We ran r2SCAN+rVV10 on an isolated Ru adatom on Cu(100) with 25% Zr in the top layer (remark: a lower site may have been missed; the added element's arrangement is assumed) and found that its shortest interatomic distance to Zr at the top of the lowest hopping barrier is 2.28 angstrom, its vertical distance above the clean surface's outermost atom at the saddle of the minimum-barrier hop is 1.42 angstrom, its q_Bader at the saddle point of the easiest hop is -0.70 e and its adatom local spin magnetic moment, magnitude, by Hirshfeld analysis at the saddle of the minimum-barrier hop is 0.83 Bohr magnetons.

When a Cu adatom on Zr(0001) is calculated with GGA-PBEsol, the nearest-neighbour distance to Zr at the preferred adsorption site is 2.66 angstrom, the adatom z coordinate at its ground-state site, with the clean surface's topmost atom at z = 0 is 1.86 angstrom, the size of the adatom's Hirshfeld spin moment at its lowest-energy binding site is 0.00 Bohr magnetons and the E_hcp − E_fcc is 0.034 eV.